Calculations on SnGeSi (space group C2/m) with GFN1-xTB (tight binding) yield a mean atomic volume of 25.7 Å³/atom. With DFT (PBE), we obtain for tetragonal zirconium oxide sulfide (space group P4/nmm, no. 129) (-0.75% equibiaxial strain in (001)) an out-of-plane strain ε_⊥ for the (001) orientation of 0.583 %. Calculations on ZrMo2SnS8 (space group P2) with GFN1-xTB (tight binding) (remark: doubtful: it relaxed to a cell whose proportions differ from the given one's by over 8%) yield a mean atomic volume of 19.2 Å³/atom. With DFT (PBEsol), we obtain for FeCo3 (space group P-3m1) (P-3m1 order with 25% unlike pairs) an electronic DOS in a window of about ±0.4 eV centered on the Fermi energy of 1.195 states/eV per atom, a spin polarisation near the Fermi level of -31.57 %, a largest atomic spin magnetic moment of 2.182 μ_B and an energy relative to the P-6m2 ordering of 0.881 meV/atom. Calculations on Mo1 O1 S1 (space group P4/nmm, no. 129) with WC (remark: without LO-TO splitting) yield an ω_max(Γ) of 714 cm-1. With DFT-LDA, we obtain for Sc6CoTe2 (scandium cobalt telluride) (space group P-62m, no. 189) an electronic DOS in a window of about ±0.2 eV centered on the Fermi energy of 1.258 states/eV per atom. Calculations on Fe2Co2PdNi3 intermetallic (space group Pmm2, no. 25) (under biaxial strain of +3% in the (001) plane, other dimensions fixed) with DFT (PBEsol) yield a ⟨d_NN⟩ of 2.505 Å, a shortest bond length from Pd to its first coordination sphere of 2.580 Å and a d_max from Pd to its first coordination shell of 2.611 Å. With DFT (PBE), we obtain for Al4 As1 N1 Sb2 (space group R3m, no. 160) (lattice fixed to that of Ga4NAsSb2) an electronic DOS in a window of about ±0.2 eV centered on the Fermi energy of 0.182 states/eV per atom.